## gas-phase reaction InEtCl2 → InHCl2 + C2H4
CCSD(T)//PBE0-D3(BJ) results
remark: not checked against measurements
one-step enthalpic barrier at 298 K: 208.1 kJ mol⁻¹